Calculated properties

According to DFT (PBEsol), substitutional Ti (Mo site) at the mixed-character 1/2⟨111⟩ dislocation with 71° between line and Burgers vector in Mo (Im-3m) (Burgers vector b = 1/2⟨111⟩, ξ = ⟨111⟩, glide on (110), linear defect density of 1 per 8.1 Å) has a distance from Ti to its nearest atom (in the bulk) of 2.72 Å and a Löwdin charge of Ti (in the bulk) of 0.28 e.